r²SCAN+rVV10//rev-vdW-DF2 predicts that the reaction N2H4* → NH2NH* + H* on Ru(0001) precovered with 1.9 acac per nm² (1.59 nm² cell, acac: acetylacetonate) (remark: the same calculation in rev-vdW-DF2 missed its lab check on clean surfaces' barriers; the barrier may be far too high, as the path may not begin at the reactant's lowest pose; any barrier to entering the layer is left out) has an E_a,app (from the gas-phase reactant) of -0.92 eV.
RPBE//rev-vdW-DF2 predicts that the reaction MoCp(CO)2(NO)* → MoCp(CO)(NO)* + CO* on Mo(110) precovered with 1.7 (Cp) per nm² (periodic surface cell of 1.75 square nanometres) has an E_a,app (from the gas-phase reactant) of -2.94 eV.